DFT results

Formula & System & Functional & Remark & q$_{Bader}$(ads) [e] & Work function shift upon adsorption [eV] & Highest-frequency harmonic mode of the adsorbate [cm^-1] \\
\hline
chd adsorbed on Mo(110) precovered with 8.0 Cl per nm² & 1.12 nm² cell, chd: 1,3-cyclohexadiene & rev-vdW-DF2 & - & 0.02 & -0.06 & 3085 \\
Co(CH$_2$CHCH$_2$)(CO)$_3$(ads) on CoSi$_2$(111) with Si termination and a precoverage of 16.1 Si/nm² & lateral cell area: 1.49 nm² & rev-vdW-DF2 & - & -1.17 & 0.21 & 2988 \\
HCO adsorbed on F-precovered Ir(211) with 12.8 F atoms per nm² & lateral cell area: 1.09 nm² & rev-vdW-DF2 & the layer rearranges into a higher form than its reference, and a lower one may exist & -0.02 & -0.61 & 2950 \\
BH2 adsorbed on Ru(0001) precovered with 23.6 B per nm² & 1.02 nm² cell & rev-vdW-DF2 & the layer has a lower arrangement that the search missed; the search may have missed a lower arrangement of the layer & 0.24 & 0.19 & 2545 \\
Rh(cyclo[CCH$_2$CH$_2$CHCHCH$_2$CH$_2$CH]) on Rh(211) with an O areal density of 15.0 nm⁻² & lateral cell area: 1.07 nm² & rev-vdW-DF2 & the surface itself rearranges; the search may have missed a lower arrangement of the layer & 0.87 & -1.74 & 3035 \\
atomic Cl adsorbed on Co/Si-terminated CoSi(100) precovered with 3.2 Me-amd per nm² & 1.56 nm² cell, Me-amd: N,N'-dimethylacetamidinate & rev-vdW-DF2 & the layer rearranges into a lower form than its reference & -0.62 & 0.30 & 225 \\